First-principles data

formula	space group	case	functional	surface formation energy [J/m^2]
tetragonal SnGe₂O₆	P4₂/mnm	(100) slab	r²SCAN	1.18
Cd3Ga2Ge3O12	Ia-3d	(110) surface	r²SCAN	1.33